Simulation summary

HSE06+D3 run on AgHS (Aem2, orthorhombic), (100) plane strained biaxially by -0.75% finished: calculated smallest valence-to-conduction band gap at the same k-point = 3.573 eV, strain energy = -0.028 meV/atom, mean in-plane stress σ_∥ (positive = tensile) = -0.109 GPa
r2SCAN+SOC run on Sr₂Au (Pnnm, orthorhombic), (010) plane strained biaxially by +1.2% finished: volume = 41.8 Å³/atom
r²SCAN run on defect chalcopyrite cadmium indium telluride (I4̄, tetragonal), under 4 GPa pressure finished: calculated smallest valence-to-conduction band gap at the same k-point = 1.375 eV; vs experimental value: CdIn2Te4 (I-4) at ambient pressure: smallest direct gap = 1.25 eV
PBEsol run on gamma-triphosphorus pentanitride (remark: without LO-TO splitting) finished: maximum zone-center phonon frequency (no LO-TO splitting) = 1164 cm⁻¹
MACE-MPA-0+D3(BJ) (machine-learned potential) run on ScInS₂ (R3̄m, rhombohedral) finished: elastic constant C44 = 22.87 GPa, Hill-averaged Poisson ratio = 0.250, v_L (polycrystal) = 4.478 km s⁻¹, v_t (polycrystal) = 2.585 km s⁻¹, Debye characteristic temperature from elastic data = 306.0 K
PBEsol run on BaV2O6 (C2/m) finished: volume = 17.8 Å³/atom
PBEsol run on YCo₂Si₂ (I4/mmm, tetragonal) finished: ρ_0 × λ (∥ c) = 10.61 10⁻¹⁶ Ω m²
evGW@r2SCAN run on PbZnSe₂ (Pmn2₁, orthorhombic) finished: calculated smallest valence-to-conduction band gap at the same k-point = 2.446 eV
PET-MAD-S 1.6 (machine-learned potential) run on Mg₃Te₂S (Cc, monoclinic) finished: volume = 29.5 Å³/atom
LDA run on Ba₃MgO (Pm3̄m, cubic), (001) plane strained biaxially by +2% finished: min. optical phonon freq. at Γ (imag. as negative) = 33.26 cm⁻¹
PBEsol run on ZnCd₃SeS₂Te (Cm, monoclinic) finished: volume = 26.2 Å³/atom
PBEsol run on Ga₂AlN₂As (P3m1, trigonal) finished: volume = 14.3 Å³/atom
PBEsol+DMFT run on TiGaO₃ (R3̄, rhombohedral) finished: largest persistent d-electron local moment in the paramagnet = 0.612 μB, largest instantaneous d-shell moment m_inst = 1.348 μB, quasiparticle mass renormalization = 2.228
PET-OMat-S (machine-learned potential) run on ZrCu2Si2 (I4/mmm) finished: G_H = 70.42 GPa, Young's modulus (Voigt–Reuss–Hill average) = 181.3 GPa, elastic constant C11 = 217.2 GPa, elastic constant C12 = 102.0 GPa, elastic constant C13 = 101.6 GPa, elastic constant C33 = 233.6 GPa
HSEsol run on Li2Ca2BrCl5 (P1) (remark: without LO-TO splitting) finished: maximum zone-center phonon frequency (no LO-TO splitting) = 291 cm⁻¹
r2SCAN+D3(BJ) run on Ti₂NbTe₂ (I4/mmm, tetragonal) finished: ΔH_f = -0.63 eV atom⁻¹
PBEsol run on Cs₃LiBr₄ (Pm3̄m, cubic) finished: volume = 42.7 Å³/atom
HSE06 run on Fr₂Ag₃Cl₅ (C2/m, monoclinic) finished: calculated VBM–CBM gap = 3.65 eV
MGGAC run on Zn₂Hg₃Te₅ (I4̄m2, tetragonal) finished: calculated smallest valence-to-conduction band gap at the same k-point = 1.166 eV
HSE06 run on CaLa₂Te₃ (P3̄m1, trigonal) finished: ΔH_f = -1.82 eV atom⁻¹
B1WC run on BaSrZnAs2 (Cmc21) finished: calculated smallest valence-to-conduction band gap at the same k-point = 1.114 eV
vdW-DF-cx run on NbRh (P4/mmm, tetragonal) finished: electronic DOS in a window of about ±0.2 eV centered on the Fermi energy = 0.823 states/eV per atom, average electron speed at the Fermi level = 6.090 10⁵ m/s
r²SCAN run on CuHg₂GaSe₄ (I4̄, tetragonal), +0.75% shear deformation between [110] and [001] finished: calculated VBM–CBM gap = 0.00 eV
PBEsol run on pyrochlore Lu₂Zr₂O₇ finished: CBM effective mass = 0.54 m_0